Simulation summary

1. Al0.25Ga0.75N/SiO2 heterostructure formed on the polar surfaces of Al0.25Ga0.75N, N atom (bonded to 1 Al at 1.87 Å and 3 Ga at 1.92 to 1.95 Å; 3.1 Å from the defect's centre; 3.9 Å into the Al0.25Ga0.75N from the interface at the metal face (0001) of Al0.25Ga0.75N) at a Ga dangling bond (backed by three N) with Si in place of the Ga (charge +1; spin moment 1 μB; 0.8 Å into the Al0.25Ga0.75N from the interface at the metal face (0001) of Al0.25Ga0.75N) in a stack: PBEsol ΔSCF on HSE06 geometries (remark: atoms' shifts narrowly missed their lab check; one small model of the interface) initial-state part of the N 1s shift (relative to the same atom without the defect) 0.45 eV, final-state (screening) part of the N 1s shift (relative to the same atom without the defect) 0.01 eV